Computed values

crystal  space group  theory  result
Al4CoFeY2  Amm2  r²SCAN  nearest neighbours (Co–Al) 2.46 Å; nearest neighbours (Fe–Al) 2.51 Å; nearest neighbours (Y–Co) 2.82 Å; nearest neighbours (Y–Fe) 2.84 Å
Sr5Cr3O12Cl  P63  r2SCAN+U  nearest neighbours (Cr–O) 1.69 Å; nearest neighbours (Sr–O) 2.45 Å; nearest neighbours (Sr–Cl) 3.11 Å
AuCu4Pd3  P4/mmm  r²SCAN  nearest neighbours (Pd–Cu) 2.58 Å; nearest neighbours (Cu–Au) 2.65 Å
RaNiH6  R-3m  r²SCAN  nearest neighbours (Ni–H) 1.49 Å; nearest neighbours (Ra–H) 2.86 Å
Ba2FeCmO6  Fm-3m  r2SCAN+U  nearest neighbours (Fe–O) 1.98 Å; nearest neighbours (Cm–O) 2.18 Å; nearest neighbours (Ba–O) 2.94 Å
AgCaGa2  Pnma  r²SCAN  nearest neighbours (Ga–Ga) 2.63 Å; nearest neighbours (Ag–Ga) 2.73 Å; nearest neighbours (Ca–Ga) 3.03 Å
Br8Cs3Rb3V  R-3m  r2SCAN+U+rVV10  nearest neighbours (V–Br) 2.72 Å; nearest neighbours (Rb–Br) 3.36 Å; nearest neighbours (Cs–Br) 3.53 Å
Ca2Pd9Zr  P4/mmm  r²SCAN  nearest neighbours (Pd–Pd) 2.79 Å; nearest neighbours (Zr–Pd) 2.79 Å; nearest neighbours (Ca–Pd) 2.87 Å
ClSeV  C2/m  r2SCAN+rVV10  nearest neighbours (V–Se) 2.41 Å; nearest neighbours (V–Cl) 2.51 Å
Br2C3Ca3  Cmcm  r²SCAN  nearest neighbours (C–C) 1.33 Å; nearest neighbours (Ca–C) 2.51 Å; nearest neighbours (Ca–Br) 2.88 Å
C15H17ClCuN2O2  P-1  r2SCAN+rVV10  nearest neighbours (Cu–Cl) 2.25 Å
CuGa8Sc2  P4/mmm  r²SCAN  nearest neighbours (Cu–Ga) 2.49 Å; nearest neighbours (Ga–Ga) 2.70 Å; nearest neighbours (Sc–Ga) 2.86 Å
C8H4MnO4  P2/c  r2SCAN+rVV10  nearest neighbours (H–C) 1.08 Å; nearest neighbours (C–O) 1.25 Å; nearest neighbours (C–C) 1.39 Å; nearest neighbours (Mn–O) 2.10 Å
Cs3TlO2  Pmmn  r2SCAN+rVV10  nearest neighbours (Tl–O) 2.22 Å; nearest neighbours (Cs–O) 2.84 Å
Ba2O6PoY  R-3  r²SCAN  nearest neighbours (Po–O) 2.15 Å; nearest neighbours (Y–O) 2.23 Å; nearest neighbours (Ba–O) 2.75 Å
Au3PtZr4  Cm  r²SCAN  nearest neighbours (Zr–Pt) 2.70 Å; nearest neighbours (Zr–Au) 2.82 Å
ordered Cs0.5K0.5C2N3  C2/c  r²SCAN  nearest neighbours (C–N) 1.17 Å; nearest neighbours (K–N) 2.85 Å; nearest neighbours (Cs–N) 3.15 Å
Bi7Fe3O21Ti3  Cm  r2SCAN+U  nearest neighbours (Ti–O) 1.75 Å; nearest neighbours (Fe–O) 1.91 Å; nearest neighbours (Bi–O) 2.15 Å
Cs3Pm2S6Y  C2/m  r2SCAN+rVV10  nearest neighbours (Y–S) 2.78 Å; nearest neighbours (Pm–S) 2.84 Å; nearest neighbours (Cs–S) 3.46 Å
C32H36FeN4  P-1  r2SCAN+rVV10  nearest neighbours (H–C) 1.08 Å; nearest neighbours (C–C) 1.37 Å; nearest neighbours (N–C) 1.37 Å; nearest neighbours (N–Fe) 1.92 Å
VPd15Zn4  P4/mmm  r²SCAN  nearest neighbours (Pd–Pd) 2.71 Å; nearest neighbours (V–Pd) 2.71 Å; nearest neighbours (Pd–Zn) 2.72 Å
BaBr5La  C2/c  r2SCAN+rVV10  nearest neighbours (La–Br) 3.01 Å; nearest neighbours (Ba–Br) 3.33 Å
mottramite (CuHO5PbV)  -  r²SCAN  nearest neighbours (O–H) 0.99 Å; nearest neighbours (V–O) 1.68 Å; nearest neighbours (Cu–O) 1.94 Å; nearest neighbours (Pb–O) 2.48 Å
Cs2S4SrZn2  C2/m  r2SCAN+rVV10  nearest neighbours (Zn–S) 2.27 Å; nearest neighbours (Sr–S) 2.93 Å; nearest neighbours (Cs–S) 3.48 Å
Y2Hf4Al3N3  C2/c  r²SCAN  nearest neighbours (Hf–N) 2.20 Å; nearest neighbours (Y–N) 2.48 Å; nearest neighbours (Al–Al) 2.84 Å
Ag8Sb  I4/mmm  r²SCAN  nearest neighbours (Ag–Ag) 2.85 Å; nearest neighbours (Ag–Sb) 2.97 Å
Ti4Mo3Rh  Pmmm  r²SCAN  nearest neighbours (Ti–Rh) 2.68 Å; nearest neighbours (Ti–Mo) 2.69 Å
Pt3RhSb4Sr2  P-4m2  r²SCAN  nearest neighbours (Pt–Sb) 2.65 Å; nearest neighbours (Rh–Sb) 2.67 Å; nearest neighbours (Sr–Rh) 3.48 Å
AcBeH5  R-3c  r²SCAN  nearest neighbours (Be–H) 1.44 Å; nearest neighbours (Ac–H) 2.52 Å
Cl6CuFr2Sc  Fm-3m  r2SCAN+rVV10  nearest neighbours (Sc–Cl) 2.51 Å; nearest neighbours (Cu–Cl) 2.57 Å; nearest neighbours (Fr–Cl) 3.59 Å
Fe2LaNSi  Cmcm  r²SCAN  nearest neighbours (Fe–N) 1.90 Å; nearest neighbours (Fe–Si) 2.45 Å; nearest neighbours (La–N) 2.64 Å
Nb5Se8  P63/mmc  r²SCAN  nearest neighbours (Nb–Se) 2.58 Å